Computed values

PET-OMat-S (machine-learned potential) predicts that La2Ni3MnSi4 (space group P-4m2) has an average volume per atom of 16.5 A^3/atom.
r2SCAN-L predicts that BaS3V (space group #221) (remark: doubtful: it includes the strain energy of another functional's geometry) has a formation enthalpy of -1.50 eV/atom.
optPBE-vdW gives AuEu (space group #63) (remark: doubtful: the average over energy may be far from the value at the Fermi level itself, and can even change the other way) a DOS near EF (about ±0.2 eV) of 1.827 states/eV per atom.
r²SCAN gives Cd2O6PSb (space group #63) (in the Mg2SbPO6 lattice) a mean nearest-neighbour distance of 1.780 Å and a mean distance between the cadmium site and the 5 closest atoms of 2.127 Å.